Simulation summary

B2GP-PLYP-D3(BJ)//ωB97X-D3(BJ) run on gas-phase dissociative electron attachment e⁻ + Ni(dmap)2 → Ni(dmap) + dmap⁻, dmap: 1-dimethylamino-2-propoxo (remark: not checked against measurements; spin-contaminated; an electronic state is unsure) finished: thermochemical threshold at 0 K = 3.49 eV
PBE0-D3(BJ)//ωB97X-D3(BJ) run on gas-phase dissociative electron attachment e⁻ + EtNH2 → CH2NH2 + CH3⁻, parent molecule: ethylamine (remark: not checked against measurements) finished: thermochemical threshold at 0 K = 3.44 eV
PBE0-D3(BJ)//ωB97X-D3(BJ) run on GeF2(NH2)⁺ formation from gas-phase GeF3(NH2) (e⁻ + GeF3(NH2) → GeF2(NH2)⁺ + F + 2e⁻) (remark: not checked against measurements) finished: thermochemical threshold at 0 K = 13.70 eV
ωB97M-V//ωB97X-D3(BJ) run on gas-phase dissociative ionization e⁻ + Hf(iPr)(OMe)3 → Hf(iPr)(OMe)2 + OCH3⁺ (rearranged) + 2 e⁻ (remark: not checked against measurements) finished: thermochemical threshold at 0 K = 12.57 eV
PBE0-D3(BJ)//ωB97X-D3(BJ) run on gas-phase dissociative electron attachment e⁻ + GeCl3(SMe) → GeCl3 + SMe⁻ (remark: not checked against measurements) finished: thermochemical threshold at 0 K = 1.28 eV
r2SCAN-D4//ωB97X-D3(BJ) run on the gas-phase dissociative ionization e⁻ + InEtCl2 → InEtCl + Cl⁺ + 2 e⁻ (remark: not checked against measurements) finished: thermochemical threshold at 0 K = 16.84 eV
PBE0-D3(BJ)//ωB97X-D3(BJ) run on gas-phase ion-pair formation e⁻ + RuCp(allyl)(CO) → RuCp(CO)⁺ + allyl⁻ + e⁻ (remark: not checked against measurements) finished: thermochemical threshold at 0 K = 9.63 eV
CCSD(T)//ωB97X-D3(BJ) run on dissociative electron attachment to gas-phase BHI2 yielding I⁻ and BHI (remark: not checked against measurements) finished: thermochemical threshold at 0 K = 0.52 eV
PBE0-D3(BJ)//ωB97X-D3(BJ) run on the gas-phase ion-pair formation e⁻ + BCl(OMe) → B(OMe)⁺ + Cl⁻ + e⁻ (remark: not checked against measurements) finished: thermochemical threshold at 0 K = 8.71 eV
ωB97M-V//ωB97X-D3(BJ) run on dissociative electron capture by Si(SiH3)F2 in the gas phase giving SiF2 + SiH3⁻ (remark: not checked against measurements) finished: thermochemical threshold at 0 K = -0.40 eV
ωB97M-V//ωB97X-D3(BJ) run on the gas-phase dissociative ionization e⁻ + SiF2ClBr → SiFClBr + F⁺ + 2 e⁻ (remark: not checked against measurements) finished: thermochemical threshold at 0 K = 24.14 eV
B2GP-PLYP-D3(BJ)//ωB97X-D3(BJ) run on gas-phase dissociative electron attachment e⁻ + SiH3(hfac) → SiH3 + hfac⁻, hfac: hexafluoroacetylacetonato (remark: not checked against measurements) finished: thermochemical threshold at 0 K = 0.11 eV
B2GP-PLYP-D3(BJ)//ωB97X-D3(BJ) run on ionizing collision of an electron with a free CH3Cl molecule producing CH3 + Cl⁺ + 2e (remark: this method's mean absolute error is over its lab check's limit) finished: thermochemical threshold at 0 K = 16.32 eV
r2SCAN-D4//ωB97X-D3(BJ) run on gas-phase DI process e⁻ + TiF2(OH)2 → 2e⁻ + TiF2(OH)⁺ + OH (remark: not checked against measurements) finished: thermochemical threshold at 0 K = 13.05 eV
r2SCAN-D4//ωB97X-D3(BJ) run on gas-phase dissociative electron attachment e⁻ + Cu(acac)(N2) → Cu(N2)⁻ + acac, acac: acetylacetonato (remark: not checked against measurements) finished: thermochemical threshold at 0 K = 3.36 eV
CCSD(T)//ωB97X-D3(BJ) run on the gas-phase ion-pair formation e⁻ + SiH3(SH) → SiH3⁺ + SH⁻ + e⁻ (remark: not checked against measurements) finished: thermochemical threshold at 0 K = 9.54 eV